DFT results

fergusonite LuNbO4 [C2/c], +1.6% uniaxial strain along [100] / MACE-MPA-0+D3(BJ) (machine-learned potential) / strain energy: 1.605 meV per atom / axial stress under uniaxial loading (tensile positive): 2.554 GPa